Computed values

| compound | case | theory | remark | thermodynamic transition level ε(+5/+4) relative to the β-Ga2O3 VBM [eV] |
|---|---|---|---|---|
| C on O's site with added H near the interface of amorphous Al2O3 on β-Ga2O3(-201) | 0.8 Å into the β-Ga2O3 from interface 1 | r2SCAN | one site in one model; a metastable level in HSE06; the passivant doesn't stay bonded at the defect; includes a wider rearrangement of the stack; an unsure charge correction; the same calculation in HSE06 missed its lab check | 2.61 |